First-principles data

Calculations on Pd5Al3 in Pbam with vdW-DF-cx yield a density of states within about 0.4 eV of the Fermi level of 0.332 states/eV per atom.
Calculations on a (0001)-oriented surface of Mg3BN3 in P6_3/m (8.9 Å thin film) with HSE06 yield a surface energy of 0.71 J/m².
With r2SCAN, we obtain for the (10-10) surface of Bi2SbTe in R-3m (4.0 Å film) (remark: doubtful: it includes the strain energy of another functional's geometry) a surface energy of 0.35 J/m².
Calculations on a substitutional Mn impurity at the Cu site in spinel GeCu2O4 (1/8 substitution) with optPBE-vdW (remark: not the ground state) yield a calculated gap between filled and empty levels of 0.000 eV.
With PBEsol+D3(BJ), we obtain for Ga3TeSeS in Cm (remark: doubtful: it includes the strain energy of another functional's geometry) a formation energy of -0.46 eV per atom.
Calculations on a neutral Zr-on-Hf antisite (site 3 of 3) in Hf3ZrS6Se2 in P3m1 (36-atom cell, μ_i = μ_i(pure element)) with r2SCAN+rVV10 (remark: doubtful: it includes the strain energy of another functional's geometry) yield a formation energy of 0.00 eV.
With r2SCAN+SOC, we obtain for a neutral He interstitial in SrCuP in P-6m2 (24-atom cell, from the pure elements) a formation energy of 0.96 eV.
Calculations on a thin film exposing the (001) face of Pt4NiCu4 (around 7 Å in thickness, indices relative to the ordered structure's axes, outermost Cu exchanged for Li) with PBEsol yield a calculated band gap of 0.00 eV.
Calculations on the (101) surface of PdNi2Al3 in P4/mmm (11.1 Å film) with optB86b-vdW yield a density of states within about 0.2 eV of the Fermi level of 0.464 states/eV per atom.
Calculations on KSb2Se4 in P-1 with LDA yield a calculated widest gap near the Fermi level of 0.837 eV and a calculated gap between filled and empty levels of 0.837 eV.
With r2SCAN, we obtain for Sr3PbO4 in Pm-3m (remark: doubtful: the cell and its end members may not have kept one structure) an energy of mixing from SrO and PbO in the Fm-3m structure of -34.82 meV/atom.
With MS-B86bl, we obtain for the (0001) surface of MoPd2 in R-3m (13.5 Å film) a work function of 4.00 eV.